First-principles data

Mg2CdZn3S3Se3 [P31m, #157] by PBE → incompressibility 53 GPa
ordered MoTe0.5S1.5 [Cm, #8] by LDA (remark: doubtful: it includes the strain energy of another functional's geometry) → heat of formation -0.86 eV per atom